{"compound": "Ni3Si4", "space_group": "C2/m", "system": "(010) face, 3.6 Å thick film", "method": "PBEsol", "γ_surf [J/m^2]": 1.7}
{"compound": "NiAs-type BaO", "system": "(11-20) face, 3.7 Å thick film", "method": "MACE-MPA-0 (machine-learned potential)", "γ_surf [J/m^2]": 0.3}
{"compound": "Ti6Ir5", "space_group": "Cmmm", "system": "(010) face, 6.3 Å thick film", "method": "PBEsol", "γ_surf [J/m^2]": 2.2}
{"compound": "Ta6RhPt5", "space_group": "Immm", "system": "(001) face, 11.8 Å thick film", "method": "r2SCAN", "γ_surf [J/m^2]": 2.8}